compound & symmetry & method & magnetic moment [Bohr magnetons per atom] \\
\hline
orthorhombic CaV$_{2}$Se$_{4}$ & Pnma & optB88-vdW & 0.57 \\